Computed values

fluorite-type Sn2Pt (Fm-3m, cubic) (biaxially strained by -2.4% in the (001) plane) was studied in GGA-PBE, where its computed band gap equals 0.00 eV.
ordered HgBr0.5I0.5 (I4mm, tetragonal) (+3% biaxial strain parallel to (110), zero out-of-plane strain) was studied in SevenNet-0 (machine-learned potential), where its energy relative to the unstrained cell equals 6.011 meV/atom and its mean in-plane stress, positive in tension equals 0.728 GPa.